Calculated properties

| Formula | Functional | ρ [g/cm3] | Average nearest-neighbor distance ⟨d$_{NN}$⟩ [Å] | a-axis length [Å] | Mean Mg-site bond distance (CN = 4) [Å] | measured |
|---|---|---|---|---|---|---|
| antifluorite Mg$_2$C | GGA-PBEsol | 2.528 | 2.347 | 5.421 | 2.347 | density 2.503 g/cm³ (cubic) |